Calculated properties

Q: What does rev-vdW-DF2 give for the band of the O-H stretch of weakly hydrogen-bonded OH bonded to In and Si (one mode per cell) at the reacting site after the step O-SiMe3* + InMe3 → O-InMe2* + SiMe4 (earlier: SiMe3(NMe2) binds at O-H and loses NMe2 as HNMe2) on alpha-cristobalite SiO₂ (101) surface carrying 4.9 × 10¹⁴ single silanols/cm² (1.6 nm² cell) (remark: such values missed their lab check in r2SCAN+rVV10; the product may have lower forms)?
A: The harmonic wavenumber is 3440 cm^-1.